Simulation summary

According to DFT (r2SCAN), Na₂SrSn₄ (C2/c, #15) has a R at λ = 450 nm of 55 %, a R at λ = 550 nm of 52 %, a R at λ = 633 nm of 52 % and a R at λ = 650 nm of 52 %.